Computed values

1. Ta (space group Im-3m), +0.5% biaxial strain in the (001) plane: DFT (PBEsol) density 16.94 g/cm³, mean distance to the nearest neighbour 2.846 Å, shortest distance from Ta to its first shell of neighbours 2.846 Å, longest distance from Ta to its first shell of neighbours 2.846 Å, strain normal to the (001) plane -0.593 %; vs observed: unstrained Ta (bcc, Im-3m): density 16.69 g/cm³ (293 K)